Task: estimate the LAK result for ditantalum nitride (Ta2N) in P-3m1 (remark: not checked against measurements).
Answer: Sharvin conductance per unit area through the (0001) plane 0.932 ×10¹⁵ S/m², Sharvin conductance per unit area through the (10-10) plane 0.704 ×10¹⁵ S/m², Sharvin conductance per unit area through the (11-20) plane 0.706 ×10¹⁵ S/m², Sharvin conductance per unit area through the (10-11) plane 0.761 ×10¹⁵ S/m² and ⟨G/A⟩ in the ballistic limit, averaged over all plane normals 0.778 ×10¹⁵ S/m²

Q: What does r²SCAN + spin-orbit coupling give for La4C2Cl5 in Immm (r2SCAN structure, axes a < b < c) (remark: without dispersion, so weakly bound layers or chains may lie too far apart)?
A: The Sharvin conductance per unit area through the (001) plane is 0.0106 ×10¹⁵ S/m², the Sharvin conductance per unit area through the (100) plane is 0.213 ×10¹⁵ S/m², the Sharvin conductance per unit area through the (010) plane is 0.0629 ×10¹⁵ S/m², the Sharvin conductance per unit area through the (110) plane is 0.191 ×10¹⁵ S/m², the Sharvin conductance per unit area through the (101) plane is 0.208 ×10¹⁵ S/m² and the Sharvin conductance per unit area through the (011) plane is 0.0574 ×10¹⁵ S/m².

Q: What does HSE06 hybrid DFT give for V2B3 in Cmcm (r²SCAN meta-GGA geometry, axes labelled b, a, c from longest to shortest)?
A: The Sharvin conductance per unit area through the (111) plane is 0.753 ×10¹⁵ S/m².

Q: What does r2SCAN meta-GGA give for Lu6Ni2Sn in Immm (relaxed using the r2SCAN functional, a the shortest axis and c the longest)?
A: The Sharvin conductance per unit area through the (001) plane is 0.165 ×10¹⁵ S/m², the Sharvin conductance per unit area through the (100) plane is 0.187 ×10¹⁵ S/m², the Sharvin conductance per unit area through the (010) plane is 0.172 ×10¹⁵ S/m², the Sharvin conductance per unit area through the (110) plane is 0.181 ×10¹⁵ S/m², the Sharvin conductance per unit area through the (101) plane is 0.181 ×10¹⁵ S/m² and the Sharvin conductance per unit area through the (011) plane is 0.169 ×10¹⁵ S/m².